1. F3InK in R3: GGA-PBEsol average electron effective mass 0.70 mₑ
2. CoCrGaRu in F-43m: MACE-MPA-0 (machine-learned potential) (remark: without LO-TO splitting) highest Γ-point phonon frequency 215 cm-1
3. AlCuIrNi in Pmmm: PBEsol+DMFT maximum long-time d-shell magnetic moment in the paramagnetic phase 0.074 Bohr magnetons, max. d-shell μ_inst 0.959 Bohr magnetons, m*/m_band 1.167
4. HfS6Se2Zr3 in P3m1: DFT-LDA (remark: doubtful: the gap is so narrow that the bands may be crossed or inverted) calculated minimum vertical band gap 0.547 eV
5. GePu in Pnma: GGA-PBEsol bulk modulus 70 GPa
6. scandium digermanate in C2/m, on the lattice of Sc2Si2O7: GGA-PBEsol average electron effective mass 0.54 mₑ
7. AuBr2ClNa2Rb2 in P2/m: DFT-LDA atomic volume 31.0 Å3/atom
8. Cl6Hf2Li in P-31m, at 1 GPa: r2SCAN meta-GGA cell parameter a 5.963 Å, c-axis lattice parameter 6.152 Å, calculated density 5.053 g cm⁻³, average nearest-neighbor distance 2.491 Å, minimum first-shell distance around Li 2.479 Å, largest Li–ligand distance in the first coordination shell 2.479 Å
9. Ir21B6Sn2 in Fm-3m, at 10 GPa: GGA-PBEsol N(E) within ~0.4 eV of E_F 0.634 states/eV per atom
10. AuBi2CuO2Se2 in P-4m2: MACE-MPA-0 (machine-learned potential) E_f -0.66 eV per atom
11. Fe4NiPt5 in P4/mmm, at 1.5 GPa: r2SCAN meta-GGA cell parameter a 2.721 Å, c-axis lattice parameter 18.46 Å, calculated density 15.28 g cm⁻³, average nearest-neighbor distance 2.662 Å, minimum first-shell distance around Pt 2.635 Å, largest Pt–ligand distance in the first coordination shell 2.721 Å
12. C6CrSi4W in P3m1, +2.4% biaxial strain in the (0001) plane, other dimensions held: r2SCAN meta-GGA N(E) within ~0.4 eV of E_F 0.188 states/eV per atom, near-E_F spin polarization 19.23 %, largest on-site spin moment 2.313 Bohr magnetons, strain energy per atom 21.00 meV per atom, average in-plane stress (tensile positive) 12.24 GPa
13. C10H10Cl4N2Pt in C2/m, at 2 GPa: rVV10 lowest optical-branch frequency at the BZ center (negative for an imaginary mode) 56.86 cm-1
14. Mn2V2W in R-3m: GGA-PBEsol (remark: without LO-TO splitting) highest Γ-point phonon frequency 309 cm-1
15. AlCo2SbTa2 in I-42d: SevenNet-0 (machine-learned potential) (remark: without LO-TO splitting) highest Γ-point phonon frequency 262 cm-1
16. strontium nickelate in P63mc, -2.25% biaxial strain in the (11-20) plane, other dimensions held: SCAN0 calculated minimum vertical band gap 4.196 eV